compound; space group; system; theory; result
zirconium niobium nitride ZrNb4N5; No. 71; -; PBE+SOC; near-Fermi-level density of states (DOS, window half-width ≈ 0.2 eV) 0.358 states/eV per atom
SnGeBi4Te8; -; freestanding sheet, +3.6% in-plane biaxial strain; HSE06@PBE; conduction band minimum below the vacuum level 4.62 eV